Simulation summary

With HSEsol, we obtain for monoclinic Be6Hg2Mg3ZnTe12 (space group Cm) (remark: doubtful: it includes the strain energy of another functional's geometry) a mixing energy relative to Be3HgZn2Te6 and Be3HgMg2Te6 in the P3m1 structure of 2.343 meV per atom.